compound  symmetry  functional  remark  result
In4GaAs2Sb3  I-4m2  PET-MAD-S 1.6 (machine-learned potential)  -  stiffness matrix element C44 32.09 GPa; Poisson's ratio (Hill) 0.284; empirical-model Hv 3.677 GPa; polycrystalline longitudinal sound velocity 3.801 km/s; aggregate shear-wave velocity V_S 2.086 km/s; Debye temperature from elastic constants 220.4 K
CaMnFeSi2  I-4m2  HSEsol  doubtful  stiffness matrix element C44 65.93 GPa; Poisson's ratio (Hill) 0.231
Ni2PtCo3  I41/amd, #141  PET-OMat-S (machine-learned potential)  -  stiffness matrix element C44 135.3 GPa; Poisson's ratio (Hill) 0.265; polycrystalline longitudinal sound velocity 5.038 km/s; aggregate shear-wave velocity V_S 2.848 km/s; Debye temperature from elastic constants 415.3 K
Ba2ZnAl  R3m  PET-MAD-S 1.6 (machine-learned potential)  -  stiffness matrix element C44 2.19 GPa; Poisson's ratio (Hill) 0.234; polycrystalline longitudinal sound velocity 2.232 km/s; aggregate shear-wave velocity V_S 1.315 km/s; Debye temperature from elastic constants 124.6 K
Cd5S3Te2  R3m, #160  Stillinger-Weber (force field)  -  stiffness matrix element C44 26.98 GPa; Poisson's ratio (Hill) 0.268; polycrystalline longitudinal sound velocity 4.045 km/s; aggregate shear-wave velocity V_S 2.278 km/s; Debye temperature from elastic constants 247.9 K
CdPbSTe  R3m, #160  PET-OMat-S (machine-learned potential)  -  stiffness matrix element C44 14.73 GPa; Poisson's ratio (Hill) 0.355; polycrystalline longitudinal sound velocity 3.071 km/s; aggregate shear-wave velocity V_S 1.456 km/s; Debye temperature from elastic constants 161.2 K
BaY3Ru  P63/mmc  PET-OMAD-S (machine-learned potential)  -  stiffness matrix element C44 15.88 GPa; Poisson's ratio (Hill) 0.255; polycrystalline longitudinal sound velocity 3.445 km/s; aggregate shear-wave velocity V_S 1.975 km/s; Debye temperature from elastic constants 206.3 K
Co2CaSiGe  I4mm, #107  PET-OMat-S (machine-learned potential)  -  stiffness matrix element C44 71.09 GPa; Poisson's ratio (Hill) 0.228
Ni7Pd  P4/mmm, #123  PET-OMat-S (machine-learned potential)  -  stiffness matrix element C44 120.2 GPa; Poisson's ratio (Hill) 0.311
PdFeHf2Sb2  I-42d, #122  r2SCAN  -  stiffness matrix element C44 72.72 GPa; Poisson's ratio (Hill) 0.287; polycrystalline longitudinal sound velocity 4.734 km/s; aggregate shear-wave velocity V_S 2.588 km/s; Debye temperature from elastic constants 318.1 K
Hg3MgSeTe3  R3m, #160  PBEsol  -  stiffness matrix element C44 10.76 GPa; Poisson's ratio (Hill) 0.363; polycrystalline longitudinal sound velocity 2.917 km/s; aggregate shear-wave velocity V_S 1.354 km/s; Debye temperature from elastic constants 141.9 K
SnTiPb2O6  P4/mmm, #123  GAM  -  stiffness matrix element C44 87.46 GPa; highest phonon frequency at q = 0 for the cell used in the calculation 708.2 1/cm; Poisson's ratio (Hill) 0.273; polycrystalline longitudinal sound velocity 5.533 km/s; aggregate shear-wave velocity V_S 3.092 km/s; Debye temperature from elastic constants 430.1 K
SnAl5Ca2Sr3  P-6m2, #187  PET-OMat-S (machine-learned potential)  -  stiffness matrix element C44 13.55 GPa; Poisson's ratio (Hill) 0.272
Bi2SnCd  I-42d, #122  PET-MAD-S 1.6 (machine-learned potential)  -  stiffness matrix element C44 19.61 GPa; Poisson's ratio (Hill) 0.331; polycrystalline longitudinal sound velocity 2.835 km/s; aggregate shear-wave velocity V_S 1.426 km/s; Debye temperature from elastic constants 141.3 K
RhLaMgSi2  I-4m2, #119  PET-OMat-S (machine-learned potential)  -  stiffness matrix element C44 72.73 GPa; Poisson's ratio (Hill) 0.270; polycrystalline longitudinal sound velocity 5.591 km/s; aggregate shear-wave velocity V_S 3.138 km/s; Debye temperature from elastic constants 389.8 K
CaFAt  P4/nmm, #129  PET-MAD-S 1.6+D3(BJ) (machine-learned potential)  -  stiffness matrix element C44 10.38 GPa; Poisson's ratio (Hill) 0.203